First-principles data

Crystal; Symmetry; Case; Method; Remark; Result
formation of [Fe(NH₂OH)₂(H₂O)₄]³⁺ from [Fe(NH₂OH)(H₂O)₅]³⁺ and NH₂OH in water with loss of H₂O; -; ligand, in any protonation state: hydroxylamine; PBE0-D3(BJ)/SMD//B3LYP-D4 with 12 explicit outer waters; "the same calculation in ωB97M-V/SMD missed its lab check; the method's mean absolute error on like measurements is 2.2 log units"; log10 of the association constant at 25 °C 2.6
Ga₂O₃ (amorphous); -; Ga atom (bonded to 5 O at 1.88 to 2.09 Å), melt-quench model no. 3, without defects; HSE06 on r2SCAN geometries; "such values missed their lab check; a learned potential made the glass; the sign means little, as η is near 1"; quadrupole interaction constant C_Q of the ⁷¹Ga nucleus -16.5 MHz
interstitial B at the Σ5 symmetric tilt grain boundary (210)[001] in NiSi₂ with the fluorite (CaF2) structure; -; 1 solute atom per 1.30 nm²; RPBE; "not checked against measurements; the fracture surfaces are metastable; the cut leaves faces that lie above the crystal's plain ones"; change in Griffith work of interfacial separation per solute atom (Rice-Wang, negative if embrittling), solute kept at the site where cleavage finds it 0.27 eV
rhodium (111) surface with adsorbed OH; -; in-plane cell area 1.01 nm²; rev-vdW-DF2; -; "average formation energy per adsorbate with respect to H₂O and H₂ gases, 1.0 adsorbates/nm² -0.02 eV; average formation energy per adsorbate with respect to H₂O and H₂ gases, 4.0 adsorbates/nm² -0.07 eV; average formation energy per adsorbate with respect to H₂O and H₂ gases, 7.9 adsorbates/nm² -0.09 eV; average formation energy per adsorbate with respect to H₂O and H₂ gases, 11.9 adsorbates/nm² 0.03 eV; average formation energy per adsorbate with respect to H₂O and H₂ gases, 13.9 adsorbates/nm² 0.13 eV; average formation energy per adsorbate with respect to H₂O and H₂ gases, 15.9 adsorbates/nm² 0.18 eV"
Cu (111), bare; -; "reaction C6H6N* + H2 → aniline + H* at a full inhibitor layer of aniline (bound by aniline → C6H6N* + ½ H2; 5.4 per nm²), A = 1.48 nm² per cell"; RPBE//r2SCAN+rVV10; "r2SCAN+rVV10 missed its lab check on layers' densities and losses; a higher saddle may lie on the way"; "ETS relative to the separated reactants 0.88 eV; greatest barrier out of a local minimum on the reaction path 0.17 eV"
Ca-substituted wurtzite AlN, 18.8% on cation sites, with 6.25% of N sites vacant to compensate; -; relaxed lattice parameters and positions (zero stress), one Al₃₉Ca₉N₄₅ SQS, no configurational averaging; HSE06 hybrid DFT; the same calculation in r2SCAN+rVV10 missed its lab check; "ε∞ (E ⊥ c) 4.46; ε∞,∥ 4.63"
reaction CH₃CH₂OH* + Cl* → CH₃CH₂O* + HCl* on the W(110) surface; -; -; r2SCAN+rVV10//rev-vdW-DF2; "the same calculation in rev-vdW-DF2 missed its lab check; a lower path, on which other bonds change too, may exist"; energy barrier measured from the isolated adsorbed reactants 1.55 eV
bare (111)-oriented iridium surface; -; "Cl atom (bonded to Mo, and to Ir of the surface; Cl-Mo 2.57 Å, Cl-surface Ir 2.39 Å; one of 2 alike) of intact adsorbed MoCl5, 0.98 nm⁻² coverage"; r2SCAN on r2SCAN+rVV10 geometries; may be in another magnetic state; "Bader atomic charge q(Cl) in the electronic ground state -0.42 e; final-state partial charge on Cl from Bader analysis, including the charge of the core hole 0.02 e; adsorbate Bader electron gain in the core-hole state (overstates charge transfer) 0.72"
aqueous cleavage of the Ge-Ge bond of GeH2(GeH3)-GeH3 (a cluster model of germanium) by water (helped by F⁻); -; reactants plus 3 explicit H2O, etchant conc. 1 M, direct non-adduct route; LC-ωPBE-D3(BJ)/SMD//B3LYP-D4; "this method missed its lab check; no saddle was found, so a constrained structure stands in for it"; G(TS1) − G(separated reactants) for Ge–O formation, Ge–Ge cleavage and H transfer at 25 °C 161.3 kJ/mol
polar Pca2₁ phase of HfO₂ with 6.25 cat.% Gd and F on 3.12% of anion sites; -; cell and ions relaxed to zero stress, single Hf₃₀Gd₂O₆₂F₂ SQS cell, single-domain state, 1 along the long axis, 3 along P measured from the fluorite phase; DFT (PBEsol); not checked against measurements; "e33 -1.28 C/m²; e31 -1.50 C/m²; e32 -1.32 C/m²; e15 -0.22 C/m²; e24 0.69 C/m²"
bare TiN (100) substrate; -; "C atom (bonded to 2 H and 2 C; one of 2 alike) of intact adsorbed 3-hexyne, 0.86 nm⁻² coverage"; r2SCAN+rVV10; a bond of the surface opens; "r(C-H) 1.10 Å; shortest C–C bond 1.49 Å; longest C–C bond 1.53 Å; vertical distance above the highest heavy atom of the adsorbate-free surface 3.3 Å"
C + Ga system (two neutral atoms in free space); -; positive sign corresponds to δ+ on Ga, lowest electronic state obtained; scalar-relativistic r2SCAN; -; "electric dipole moment at an internuclear distance of 0.125 Å -0.91 D; electric dipole moment at an internuclear distance of 0.15 Å -0.65 D; electric dipole moment at an internuclear distance of 0.2 Å 0.11 D; electric dipole moment at an internuclear distance of 0.25 Å 1.01 D; electric dipole moment at an internuclear distance of 0.3 Å 1.97 D; electric dipole moment at an internuclear distance of 0.35 Å 2.67 D"
diamond cubic Si; Fd-3m; vacancy of Si, net spin 1 μB at charge -1 and 0 μB at charge -2; HISS; "the spin is unsure; such values missed their lab check"; "reorganisation energy λ for q = -1, starting at the q = -2 equilibrium geometry 0.37 eV; reorganisation energy λ for q = -2, starting at the q = -1 equilibrium geometry 0.34 eV"
a-Si₃N₄ with 4.3 NH₂/nm² and 4.3 NH/nm²; -; reaction Mo(cht)(CO)3 → Mo(cht)(CO)2* + CO (Mo(cht)(CO)3 = tricarbonyl(cycloheptatriene)molybdenum), lateral cell area 1.16 nm², under 10 Pa of gas; transition-state theory on r2SCAN+rVV10; "not checked against measurements; its edge-sharing tetrahedra may be unusually reactive; one patch of a glass that a learned potential made; the slab has a lower form"; "activation energy from the local Arrhenius slope for gaseous product desorption at 250 °C 0.09 eV; log₁₀ of the Arrhenius prefactor for desorption of the gaseous reaction product, in s⁻¹, at 250 °C 13.6; common logarithm of k_des in s⁻¹ for the volatile product at 250 °C 12.8"
Be + Be system (two neutral atoms in free space); -; lowest electronic state found, relative to the separated-atom limit; scalar-relativistic r2SCAN; not checked against measurements; "interatomic potential at 1.2 Å 6.062 eV; interatomic potential at 1.3 Å 4.281 eV; interatomic potential at 1.4 Å 3.014 eV; interatomic potential at 1.5 Å 1.825 eV; interatomic potential at 1.6 Å 1.002 eV; interatomic potential at 1.8 Å 0.139 eV"
Ru(0001) with no preadsorbed species; -; band of the symmetric C-H stretch of CH3 bonded to O (one mode per cell) at the reacting site before the step OMe* + H* → MeOH (earlier: MeOH dissociates at a bond to H), in-plane cell area of 1.0 nm²; DFT (PBEsol); such values missed their lab check in r2SCAN+rVV10; band position (harmonic approximation) 2934 1/cm